First-principles data

1. Ga4N3Sb [No. 156]: PBEsol atomic volume 15.0 Å3/atom
2. MoZn7 [Fm-3m]: PET-OMat-S (machine-learned potential) ΔH_f -0.01 eV atom⁻¹
3. Sc2BiAlO6 [No. 146]: MACE-MPA-0+D3(BJ) (machine-learned potential) incompressibility 152 GPa
4. WMoS3Se [P3m1]: MACE-MPA-0 (machine-learned potential) (remark: doubtful: it includes the strain energy of another functional's geometry) ΔH_f -0.76 eV atom⁻¹
5. AlB5N3P3 [No. 8], (001) in-plane biaxial strain of -2.4%: PBE+D3(BJ) a-axis lattice constant 12.50 Å, unit-cell edge length b 2.858 Å, unit-cell edge length c 9.055 Å, density ρ 2.616 g/cm^3, avg. NN distance r_NN 1.603 Å, d_min(B–first shell) 1.397 Å
6. scandium oxide [No. 167]: PBEsol static relative permittivity 20.4; vs measured: Sc2O3 (phase not stated): static permittivity 14 (single crystal, 298 K, 50 Hz to 50 kHz)
7. Ag2In [P63/mmc], at 2.5 GPa: rSCAN electronic density of states near the Fermi level (within about 0.2 eV) 0.229 states/eV per atom
8. Zn2HfSnO6 [No. 146], (11-20) in-plane biaxial strain of +0.8%: PBEsol strain along the (11-20) plane normal -0.696 %